DFT results

amorphous ternary oxide containing gallium and zinc in a mole ratio of 1 to 1, Zn atom (bonded to 5 O; to 4 O without the defect; 2.74 Å from the defect) at an O vacancy (charge +2; the missing O was bonded to 4 Zn; nearest metals Zn at 2.3 Å, Zn at 2.5 Å, Zn at 2.7 Å, Zn at 2.7 Å and Ga at 3.3 Å) by LAK on r²SCAN geometries (remark: such values missed their lab check; a learned potential made the glass) => C_Q(⁶⁷Zn) -29.7 MHz
InGaZnO4 (amorphous, quench rate = 3 K/ps), O atom (bonded to 1 In and 2 Ga; 3.09 Å from the defect) at an O vacancy (charge 0; the missing O was bonded to 1 In, 1 Ga and 1 Zn; nearest metals Ga at 1.6 Å, Zn at 1.6 Å, In at 1.9 Å, Ga at 3.5 Å and Ga at 3.6 Å) by LAK on r²SCAN geometries (remark: such values missed their lab check; a learned potential made the glass) => NQCC C_Q for ¹⁷O 5.47 MHz
ligand-exchange pathway from InHCl2 + SiH4 to InH2Cl + SiH3Cl in the gas phase by ωB97M-V//ωB97X-D3(BJ) (remark: not checked against measurements) => singlet TS enthalpy relative to isolated reactants (T = 298 K) 77.2 kJ/mol
Ge4S3Se in P-1, sulfur-site fluorine, ordered-alloy cell, site 2i, Ge coordination number 3, mean interatomic distance to these Ge atoms 2.44 Å by r²SCAN+rVV10 with HSE06 band edges (remark: such peaks were too low in GaN; this method missed its lab check on levels) => free-to-bound emission peak (radiative electron capture, initial q = 0) 0.63 eV
rutile SnO2 in P42/mnm, Tc on Sn's site, net spin 1 μB at charge +2 and 2 μB at charge +1 by HSE (remark: such energies were too low in their lab check) => vertical emission energy for radiative electron capture at charge state +2 1.23 eV, vertical optical transition energy for electron ionization at q = +1 2.79 eV, vertical transition energy for radiative hole capture, initial charge state +1 0.08 eV, E_abs for hole photoemission to the valence band from q = +2 (vertical) 1.63 eV
Ta diffusion within the Σ5 symmetric tilt grain boundary with (210) boundary plane and [001] tilt axis in fcc Rh by RPBE (remark: the same calculation in r2SCAN missed its lab check) => energy of substitutional Ta relative to the lowest-energy Ta configuration there 0.00 eV, energy of the Ta_Rh–v_Rh pair above the most favourable Ta configuration there 0.96 eV, energy of interstitial or interstitialcy Ta above the most favourable Ta configuration there 0.97 eV
product complex of the gas-phase protolysis Rh(CH2CHCHCH2)Cp + HBr → Rh(CH2CHCHCH2)Br + CpH, calculated as a singlet by ωB97X-D3(BJ) => Rh–C distance (bond broken in the reaction) 2.14 Å, bond order (Mayer) of the Rh–C bond broken on going from reactants to products 2.23, H–Br distance (bond broken in the reaction) 2.65 Å, bond order (Mayer) of the H–Br bond broken on going from reactants to products 0.00, r(Rh–Br) for the bond made in the reaction 2.53 Å, Mayer bond index of the Rh-Br bond that the reaction creates 0.73
monoclinic ZrO2 in P21/c, Nb on Zr's site next to Si on Zr's site, charge -1, spin 1, about C1 symmetry, nucleus: Zr with 7 O at 2.07 to 2.26 Å, 3.45 Å from the atom with the most spin by HSE (remark: hardly checked against measurements for such a metal; the isotropic part lacks core polarization) => ⁹¹Zr dipolar hyperfine term T (A∥ = a_iso + 2T) -0.24 MHz
ligand-exchange pathway from RhCl(PF3)2 + SiH(CH3)3 to RhH(PF3)2 + SiCl(CH3)3 in the gas phase by ωB97M-V//ωB97X-D3(BJ) (remark: not checked against measurements; one step's saddle wasn't found in DFT) => enthalpy of the singlet transition state for step 2 of 2 relative to the separated reactants at 298 K -67.1 kJ/mol
a C dangling bond (backed by three Si) near the interface of SiO2 on the polar faces of 4H-SiC, 0.8 Å into the 4H-SiC from interface 2, the C face, (000-1), of 4H-SiC against SiO2, total charge 0, reaction: C-H + H2O → C-OH + H2 by HISS + transition-state theory with a kT/h prefactor (remark: one path at one site in one model; a lower spin state wasn't relaxed; not checked against measurements) => base-10 logarithm of the zero-point-corrected forward rate in s⁻¹ at 125 °C -71.4, base-10 logarithm of the zero-point-corrected forward rate in s⁻¹ at 400 °C -36.7, zero-point-corrected log10 of the reverse reaction rate in s⁻¹ at 125 °C -43.6, zero-point-corrected log10 of the reverse reaction rate in s⁻¹ at 400 °C -20.3
gas-phase oxidative addition IrCp + HCl → IrHCpCl by ωB97X-D3(BJ) => ΔS of reaction at 1 bar and 298 K -166.1 J/(mol K), ZPE contribution to the enthalpy of reaction 13.0 kJ/mol
uncovered Re(0001) surface, reaction H2O → OH* + H* (dissociative adsorption), 1.05 nm² supercell by RPBE//r²SCAN+rVV10 (remark: not checked against measurements) => energy of adsorption before reaction, with negative values for bound states -0.17 eV, E_rxn (product vs. separated reactants) -0.73 eV
corundum-type gallium oxide, oxygen-site phosphorus, dopant-favourable growth limit, (Δμ_P, Δμ_O) = (-0.71, -3.23) eV with respect to the elements by r²SCAN with HSE06 band edges (remark: an unsure finite-size correction; not checked against measurements) => formation energy E_f of the defect with charge +6 for a Fermi level at the top of the valence band -10.09 eV
tetragonal germanium dioxide, oxygen-site carbon by HSE => d_min(C–O), q = +6 1.25 Å, Δr(C) from the lattice site, q = +6 1.67 Å, d_min(C–O), q = +4 1.40 Å, Δr(C) from the lattice site, q = +4 1.85 Å, d_min(C–O), q = +2 1.48 Å, Δr(C) from the lattice site, q = +2 1.29 Å
mixed adlayer of H2S, SH and H on sphalerite-structure ZnS(110), formed by adsorbing one molecule per top-layer Zn and dissociating a third of the molecules, band of the rock of SH2 bonded to Zn (mixed with the wag of SH2 bonded to Zn; 3 modes per cell) at the reacting site before the step S-H* + SiMe3(NMe2) → S-SiMe3* + HNMe2, 1.2 nm² surface cell by r²SCAN+rVV10 (remark: not checked against measurements) => infrared band strength per cell for out-of-plane polarisation 3.3 km/mol
a shorted capacitor of polar (Pca21) Hf0.5Zr0.5O2 (001) between RuAl(110) electrodes, 8 cation planes thick, ordered alloy, CsCl-type RuAl strained to fit the film, abrupt single-domain model, polarization counted from cubic fluorite, with 1/2 O added for each outermost cation at its top interface, polarized away from the top interface by TASK on r²SCAN+rVV10 geometries (remark: not checked against measurements) => electron barrier shift ΔΦe at the upper interface (nonstoichiometric minus stoichiometric) 0.04 eV
bare (100) surface of TiN, ordered monolayer of the phosphonic acid C11H26NO3P (R-PO(OH)2 → RPO3H* + ½ H2, R = 11-aminoundecyl) by BEEF-vdW on rev-vdW-DF2 geometries (remark: not checked against measurements; a small difference, which magnifies errors) => reaction energy per additional molecule as coverage goes from 3.20 to 3.74 nm⁻² (negative if favourable) -3.5 eV, reaction energy per additional molecule as coverage goes from 3.74 to 4.48 nm⁻² (negative if favourable) -3.6 eV
a rearranged form of hydroxylated hexagonal La2O3(0001), with OH, after adsorbing 3.3 HF per nm², 1.20 nm² cell by r²SCAN+rVV10 (remark: a rebuilt layer, which a real surface needn't reach) => avg. Bader charge of added F (bonded to 3 La, ≥1 of them > 0.6 Å above it) -0.82 e, mean bond length d_F–La of an added F atom bound to 3 La with at least one of them over 0.6 Å higher than itself 2.489 Å
CNTi2 in I4_1/amd, boron interstitial migration by PBEsol on rescaled r²SCAN geometries (remark: not checked against measurements) => activation energy for migration in the (001) plane neglecting zero-point energy 1.32 eV, diffusion barrier in the (001) plane with r2SCAN zero-point correction 1.31 eV
Pt diffusion along the Cu(111)/N-terminated TiN(111) coincidence interface, coincidence-site match of 4:3 surface cells, θ = 30°, TiN strain -2.4%, -2.4% by RPBE (remark: the same calculation in r2SCAN missed its lab check; an idealized interface) => activation energy for diffusion along [-101] (including any defect formation energy) 1.33 eV, activation energy for diffusion along [1-21] (including any defect formation energy) 1.33 eV, change in diffusion activation energy from bulk to boundary (direction of lowest activation energy) -0.72 eV, effective boundary activation energy with segregation, Qgb + E_seg, minus the bulk activation energy (lowest-Q direction) -0.75 eV
(0001)-oriented α-Al2O3 with a bare surface, band of the antisymmetric Si-C stretch of CH3 bonded to Si (mixed with the rock of CH3 bonded to Si; 2 modes per cell) at the reacting site after the step SiMe3(NMe2) → SiMe3* + NMe2*, 1.4 nm² surface cell by GGA-PBEsol (remark: such values missed their lab check in r2SCAN+rVV10; other bonds also changed, which the equation doesn't show; the product may have lower forms) => intensity-weighted band center in the harmonic approximation 665 cm^-1
hexagonal gallium nitride, gold at an interstitial site, charge +2, spin 1/2, about Cs symmetry, nucleus: Ga with 4 N at 1.90 to 2.01 Å and 1 Ga at 2.73 Å, 5.69 Å from the atom with the most spin by DD-PBE0 on HSE06 geometries => site spin magnetisation (Voronoi-cell integration) 0.000 electrons
amorphous oxide with a metal composition of In:Ga:Zn = 3:1:2, O atom (neighbours Zn at 1.98 Å (which has 5 O), In at 2.06 Å (5 O), In at 2.18 Å (5 O); 3.78 Å from the defect) at an O vacancy with one H 4.4 Å away (charge -1; as H on metal; the missing O was bonded to 3 In; the metals nearest to the vacant site are In at 1.5 Å, In at 2.2 Å, Ga at 2.5 Å, In at 2.7 Å and In at 3.5 Å) by LAK on r²SCAN geometries (remark: such values missed their lab check; a learned potential made the glass; it may ionize in a larger cell; metals trap two of the electrons, and in HSE06 such forms are almost never as stable as charge +1; includes a lasting rearrangement of the glass) => NQCC C_Q for ¹⁷O 4.92 MHz, quadrupolar asymmetry 0.49
niobium in Im-3m, substitutional Hf on the Nb site at the 1/2⟨111⟩ edge dislocation, b = 1/2⟨111⟩, line direction ⟨112⟩, slip plane (110), defect spacing of 8.0 Å along the line by GGA-PBEsol => dNN(Hf) at the dislocation core 2.86 Å, net charge of Hf at the dislocation core from Löwdin population analysis 0.04 e, distance of the lowest-energy site from the dislocation core centre 1.8 Å, excess Voronoi volume of the lowest-energy site, evaluated in the undecorated dislocation core 12.2 %